Calculated properties

PBEsol run on ordered Nb₃Se₀.₂₅S₀.₇₅ [Fm3̄] (remark: doubtful: the cell and its end members may not have kept one structure) finished: mixing energy relative to Nb₃S and Nb₃Se in the Pm3̄n structure = 3.335 meV/atom